At the PBE+D3(BJ) level, hexagonal WSeTe (P-6m2) (+1.5% biaxial strain in the (0001) plane) shows a volume of 22.5 Å³ per atom.

At the DFT (PBEsol) level, orthorhombic GaInN2 (Pmc2_1) (-0.75% uniaxial strain along [010]) shows a longest distance from N to its first shell of neighbours of 2.168 Å and a mean transverse strain of 0.218 %.

At the DFT (PBE) level, antiperovskite MgCCo3 (Pm-3m) (spins alternating (111) planes) shows a density of states within about 0.4 eV of the Fermi level of 0.947 states/eV per atom, a largest spin moment on one atom of 0.000 μB and an energy relative to the ferromagnetic start of 16.23 meV per Co atom.

According to PBE+D3, monoclinic Zn2Mg2SeTe3 (Pm) (+1% biaxial strain in the (001) plane) has a hole mass (harmonic mean over directions) of 0.271 m_e.

At the DFT (PBEsol) level, a two-dimensional crystal of CrSnTe3 (on the lattice of GeCrTe3) shows a magnetic moment of 0.58 μB per atom.

At the MACE-MPA-0 (machine-learned potential) level, orthorhombic Ti3CaBa2O9 (Amm2) shows a formation energy of -3.22 eV per atom.

At the DFT (PBE) level, Au3Cu3In2Sn (P3m1) shows a volume of 19.6 Å³ per atom.

At the PET-MAD-S 1.6 (machine-learned potential) level, RbNaTiF6 (F-43m) shows a lowest optical phonon at the zone centre (negative if imaginary) of 70.07 cm⁻¹.